Computed values

| compound | space group | system | observed | method | remark | result |
|---|---|---|---|---|---|---|
| O1 S1 Sn1(001) | P213 | 11.5 Å thick film | - | DFT-PBEsol | - | ionization potential (IP) 6.25 eV |
| half-Heusler LiMgBi | F-43m | neutral Bi vacancy, 24-atom cell | - | DFT-PBEsol | doubtful | total spin moment ms of the cell 0.105 μB; maximum spin magnetic moment on a single atom 0.005 μB |
| WP2 (tungsten diphosphide) | Cmc21 | (010)-oriented surface, 5.6 Å thick film | - | DFT-PBEsol | - | E_surf 1.66 J/m2 |
| C1 Nb2 Te1(100) | Imm2 | 6.4 Å thick film | - | DFT-PBEsol | - | near-Fermi-level density of states (DOS, window half-width ≈ 0.2 eV) 0.544 states/eV per atom |
| Al1 N2 Sc1(010) | Cm | 5.1 Å thick film | - | DFT-r2SCAN | - | E_vac − E_CBM 2.12 eV |
| Zr2RuC | P63/mmc | neutral C vacancy, 32-atom cell, from the pure elements | - | DFT-PBEsol | - | formation energy 1.90 eV |
| Ir3 La1 | R-3m | - | - | DFT-r2SCAN | - | near-Fermi-level density of states (DOS, window half-width ≈ 0.4 eV) 0.821 states/eV per atom |
| Al4 Ga2 S3 Se3 | - | 2D sheet | - | DFT (LDA) | - | computed VBM–CBM gap 1.99 eV |
| NiCr2Se4 | Fd-3m | - | - | RPBE | doubtful | net spin moment 0.63 μB/atom |
| Y2O3 (yttrium sesquioxide) | R-3c | - | Y2O3 (Ia-3): band gap = 5.6 eV (approximate value) | PBE0 | - | computed VBM–CBM gap 6.80 eV |
| Al3 B1 Ga1 In1 N6 | Cm | - | - | DFT (LDA) | doubtful: it includes the strain energy of another functional's geometry | formation energy from the elements -1.05 eV per atom |
| high-temperature clinoenstatite (magnesium metasilicate) | C2/c | (001)-oriented surface, 4.9 Å thick film | - | HSE06@PBE | - | ionization potential (IP) 7.12 eV |
| O2 S1 Zn3 | Imm2 | - | - | HSE06@PBE | - | computed VBM–CBM gap 1.59 eV |
| germanium-I | - | P(Ge), substitution level 1/32 | - | DFT-PBEsol | - | energy of substitution 0.57 eV |
| Al3 As2 In3 Sb4 | P3m1 | neutral V(Al) (site 2 of 3), 48-atom simulation cell | - | DFT-PBEsol | doubtful | total spin moment ms of the cell 0.309 μB; maximum spin magnetic moment on a single atom 0.032 μB |
| Ge2 S1 Te1(010) | Cm | 6.0 Å thick film | - | DFT-PBEsol | doubtful: it includes the strain energy of another functional's geometry | E_surf 0.40 J/m2 |
| 2H-elemental silicon(10-10) | - | H-passivated thin film, t = 6.6 Å | - | DFT-PBEsol | - | E_vac − E_CBM 3.69 eV |
| Cd1 Cl1 N1 Zn1(11-20) | R3m | 6.9 Å thick film | - | PBE+D3 | - | E_vac − E_CBM 3.52 eV |
| F5 V1 Zn1 | C2/c | - | - | DFT-PBEsol | - | volume 12.5 Å³/atom |
| Ge2N2O | Cmc21 | (010) surface, 11.6 Å film | - | DFT-PBE | - | ionization potential (IP) 6.57 eV |
| WAu3 | Fm-3m | - | - | DFT-PBE | doubtful | near-Fermi-level density of states (DOS, window half-width ≈ 0.4 eV) 0.889 states/eV per atom |
| tetragonal argentic oxide(001) | - | 11.5 Å thick film | bulk AgO (monoclinic, P21/c): band gap = 0.7 eV | DFT-PBE | - | computed VBM–CBM gap 0.25 eV |
| MgHgZnTe3 | Imm2 | (100) surface, 4.5 Å film | - | DFT-PBEsol | - | ionization potential (IP) 5.30 eV |
| Bi5 Sb1 Te9 | Cm | - | - | PBE+D3(BJ) | - | a-axis length 22.70 angstrom; b-axis lattice constant 4.366 angstrom; unit-cell edge length c 11.27 angstrom; ρ 7.697 g/cm3; average nearest-neighbour interatomic distance 3.080 angstrom; ∠(a, c) of the conventional cell 116.6 ° |